TiNbO4, (100) film, about 10 Å thick ({110} on the underlying tetragonal axes), with Se for the outermost O by DFT-r2SCAN => net spin moment 0.14 μB per atom
Sn<sub>4</sub>Pb<sub>2</sub>Se<sub>3</sub>Te<sub>3</sub> [P2/m], (1 1 0) surface plane, 3.8 Å thin film by DFT-r2SCAN => VBM depth below vacuum 4.58 eV
Pd<sub>2</sub>SrAs<sub>2</sub> [P4/nmm], (1 0 0) surface plane, 4.4 Å thin film by DFT-PBEsol => average nearest-neighbor distance 2.585 Å, slab thickness between the outermost nuclei 2.685 Å, closest atom–atom distance 2.473 Å
tetragonal perovskite barium titanium oxide by DFT-PBE => lattice parameter a 3.996 Å, cell length c 4.227 Å [experiment: a = 4.01 Å]
Zn<sub>4</sub>S<sub>3</sub>Se [Pmm2], substitutional arsenic impurity at the selenium site (As<sub>Se</sub>), site fraction 1/4 by WC (remark: doubtful: the moment doesn't fit the electron count, so bands are partly filled on this k-mesh) => cell spin magnetic moment 0.702 μB, largest on-site spin moment 0.260 μB
manganese gallium sulfide, ultrathin sheet by DFT (LDA) (remark: doubtful) => electron work function 5.81 eV
ZnCd<sub>2</sub>S<sub>2</sub>Se [Cm] by DFT (LDA) => cell volume per atom 22.8 Å³/atom
NbTaC<sub>2</sub> [R-3m], (11-20) surface plane, 7.9 Å thin film by DFT-PBEsol => average nearest-neighbor distance 2.140 Å, slab thickness between the outermost nuclei 6.294 Å, closest atom–atom distance 2.069 Å
Ca<sub>5</sub>Sr<sub>3</sub> [I4/mmm] by MACE-MPA-0 (machine-learned potential) => compression modulus 15 GPa
SnCuAg<sub>2</sub> [Pmn2<sub>1</sub>] by DFT-PBEsol => lattice parameter a 4.623 Å, unit-cell edge length b 4.986 Å, cell length c 5.823 Å, theoretical density 9.849 g cm⁻³, average nearest-neighbor distance 2.808 Å, closest atom–atom distance 2.797 Å
L11 AgPt [R-3m], (11-20) surface plane, 5.6 Å thin film by SevenNet-0 (machine-learned potential) => surface energy per unit area 1.50 J/m2
CuAu-ordered Ga<sub>2</sub>SbAs [P-4m2] by DFT-PBE => Γ-point frequency of the computational cell's topmost phonon branch 229.0 cm-1, mixing energy relative to GaSb and GaAs in the F-43m structure 30.54 meV per atom
Ag<sub>2</sub>Sc, (100) slab, thickness ~7 Å, Au replacing the outermost Ag atoms by DFT-PBE => computed band gap 0.00 eV
SnHfO<sub>4</sub> [I4<sub>1</sub>md], substitutional nitrogen impurity at the oxygen site (N<sub>O</sub>) (next to 2 Hf and 1 Sn), 12.5% N substitution by DFT-PBEsol => computed widest DOS gap near the Fermi level E<sub>F</sub> 0.595 eV, computed energy gap between occupied and unoccupied states 0.368 eV
CuAl<sub>2</sub> [Pmmm], (1 1 0) surface plane, 4.3 Å thin film by AM05 => computed band gap 0.00 eV [experiment: bulk CuAl2 (CuAl2 type, I4/mcm): band gap 0 eV (a metal, no gap)]
Mg<sub>2</sub>Ba<sub>4</sub>P<sub>3</sub>Cl<sub>3</sub> [C2/m] by DFT-r2SCAN (remark: doubtful: it includes the strain energy of another functional's geometry) => E<sub>form</sub> -1.58 eV per atom
6H-zinc(II) sulfide [P6<sub>3</sub>mc], substitutional gallium impurity at the zinc site (Ga<sub>Zn</sub>) (site 1 of 3), 5.56% Ga substitution by DFT-PBE (remark: doubtful: the moment doesn't fit the electron count, so bands are partly filled on this k-mesh) => cell spin magnetic moment 0.875 μB, largest on-site spin moment 0.205 μB
indium monochloride [Cmcm], (0 0 1) surface plane, 6.8 Å thin film by DFT-PBEsol (remark: doubtful: it includes the strain energy of another functional's geometry) => surface energy per unit area 0.18 J/m2
Ti<sub>2</sub>CaSrO<sub>6</sub> [Fm-3m] by DFT (LDA) => compression modulus 205 GPa
SnGeSi2O8 [Pm], neutral Si vacancy (site 2 of 2), 48-atom cell, from the pure elements by DFT-r2SCAN => ΔE<sub>f</sub> 14.30 eV
elemental sulfur [Pm-3m] by DFT-PBEsol => lattice parameter a 2.538 Å, theoretical density 3.256 g cm⁻³, average nearest-neighbor distance 2.538 Å, closest atom–atom distance 2.538 Å [experiment: S (cycloheptasulfur (S7)): density 2.09 g/cm³ (single crystal, 193 K)]
Sn<sub>3</sub>SSe<sub>2</sub> [P-3m1] by DFT-PBEsol => cell volume per atom 25.4 Å³/atom
NbTiN<sub>2</sub> [I4<sub>1</sub>/amd], (0 0 1) surface plane, 10.7 Å thin film by DFT-PBEsol => surface energy per unit area 1.43 J/m2
ZrHfCN [Pmn2<sub>1</sub>], (1 0 0) surface plane, 9.7 Å thin film by DFT-PBEsol (remark: doubtful: it includes the strain energy of another functional's geometry) => surface energy per unit area 2.97 J/m2
kesterite CZGeSe, neutral selenium self-interstitial (Se<sub>i</sub>), 32-atom simulation cell by DFT (LDA) => maximum host-atom displacement 1.222 Å
SnSiO<sub>4</sub> [Cmmm], -1.5% biaxial strain in the (010) plane, {110} in the parent tetragonal cell by DFT-PBEsol => lattice parameter a 6.181 Å, unit-cell edge length b 6.460 Å, cell length c 2.912 Å
Li3Zn [Fm-3m], Bi substituting for Zn, 1 in 8 by PBE+D3(BJ) => average DOS within approximately ±0.4 eV of the Fermi level 0.398 states/eV per atom
ZrHfAs<sub>3</sub>Se [Cmm2], substitutional silicon impurity at the arsenic site (Si<sub>As</sub>) (5-fold site), 1 in every 12, with +3% equibiaxial strain parallel to (110) in the ordered crystal's frame by DFT (LDA) => average DOS within approximately ±0.4 eV of the Fermi level 0.257 states/eV per atom
NbTaO<sub>4</sub> [Pmmm] by DFT-r2SCAN => computed band gap 0.00 eV
W2MoS4Se2 [Cm] by PBE+D3(BJ) => cell volume per atom 18.1 Å³/atom
Bi2Te3, Si substituting for Bi in a sheet, 7.14% Si by DFT-HSE06 => electron affinity 4.83 eV
scandium orthotantalate [Pc] by DFT-PBEsol => lattice parameter a 5.003 Å, unit-cell edge length b 5.068 Å, cell length c 5.133 Å, theoretical density 7.494 g cm⁻³, average nearest-neighbor distance 1.996 Å, angle between the a and c axes of the conventional cell 99.30 °